DFT results

| Formula | Case | Theory | d(Cu-N) for the reacting bond of reactant 1 [Å] | Mayer bond order of the reacting Cu-N bond in the first reactant | net charge on the Cu atom in reactant 1 by Hirshfeld partitioning [e] | Reacting Si-H bond distance in reactant 2 [Å] | Mayer bond order in reactant 2 of the Si–H bond involved in the reaction | Charge on the silicon centre in the second reactant by Hirshfeld partitioning [e] |
|---|---|---|---|---|---|---|---|---|
| gas-phase ligand exchange Cu(iPr-amd) + SiH2Cl2 → CuH + SiHCl2N(C(CH3)(NCH(CH3)2))(CH(CH3)2) | iPr-amd: N,N'-diisopropylacetamidinate | ωB97X-D3(BJ) | 2.02 | 0.97 | 0.36 | 1.47 | 0.94 | 0.35 |